Crystal, Symmetry, Functional, Remark, Highest magnetic moment on any atom [μB], J_s [T], Energy gain of the FM state over the most stable alternative spin configuration [meV per magnetic atom]
CuZn15Hf16O48, P1, r2SCAN, the magnetic order is undecided, 0.68, 0.01, 0.0